Simulation summary

the reaction Ru(chd)(CO)3* + O* → Ru(CO)3* + cyclo[CH(O)CH2CH2CHCHCH]* on Ru(10-15), chd: 1,3-cyclohexadiene by harmonic transition-state theory on r2SCAN+rVV10//rev-vdW-DF2 (remark: the same calculation in rev-vdW-DF2 missed its lab check on barriers; the barrier may be far too high, as the path may not begin at the reactant's lowest pose; only an estimate, as no saddle converged) -> log10(kf/s⁻¹) at 200 °C, per site at unit coverages -13.9, log10(kf/s⁻¹) at 300 °C, per site at unit coverages -8.7, log10(kf/s⁻¹) at 400 °C, per site at unit coverages -4.9, log10 of the reverse reaction rate per site in s⁻¹ at unit coverages and 300 °C -13.3
the reaction MoO2Cl* → MoO2* + Cl* on Mo(111) by harmonic transition-state theory on r2SCAN+rVV10//rev-vdW-DF2 (remark: the same calculation in rev-vdW-DF2 missed its lab check on barriers) -> log10 of the forward rate coefficient in s⁻¹ at 200 °C 9.7, log10 of the forward rate coefficient in s⁻¹ at 300 °C 10.2, log10 of the forward rate coefficient in s⁻¹ at 400 °C 10.7, log10 of the reverse reaction rate per site in s⁻¹ at unit coverages and 300 °C 8.9